Calculated properties

OFR2 predicts that a neutral C vacancy (V_C) (site 2 of 5) in Mo2TiSi2C5 (P3m1) (pure-element reservoirs, 40-atom supercell) (remark: doubtful: it includes the strain energy of another functional's geometry) has a defect formation energy of 0.8 eV.
PBEsol predicts that a neutral Pd vacancy (V_Pd) in AuPd2La5 (I4/mcm) (pure-element reservoirs, 32-atom supercell) has a defect formation energy of 2.1 eV.
r2SCAN predicts that a neutral He interstitial (He_i) in Rh7Ru5 (P2/m) (Ru-rich environment, 24 atoms per supercell) has a defect formation energy of 5.2 eV.
HSE06 gives a neutral Cs vacancy in Cs2GeAs2 (Ibam) (30-atom cell, from the pure elements) (remark: doubtful: it includes the strain energy of another functional's geometry) a defect formation energy of 2.1 eV.
MACE-MPA-0 (machine-learned potential) gives a neutral O interstitial in Sr2ScTiO6 (C2/m) (30-atom cell, from the pure elements) a defect formation energy of 0.4 eV.
HSE06 gives a neutral Te vacancy (V_Te) (site 3 of 9) in a sheet of Bi2Sc2Sb2Te9 (pure-element reservoirs, 30-atom supercell) (remark: doubtful: it includes the strain energy of another functional's geometry) a defect formation energy of 2.1 eV.
MACE-MPA-0 (machine-learned potential) gives a neutral Rh antisite on the Cu site (Rh_Cu) in InCuPdRh (F-43m) (pure-element reservoirs, 32-atom supercell) a defect formation energy of 0.8 eV.
r²SCAN+SOC predicts that a neutral Sn vacancy (V_Sn) in Sn2InNi3 (P6/mmm) (pure-element reservoirs, 36-atom supercell) has a defect formation energy of 2.1 eV.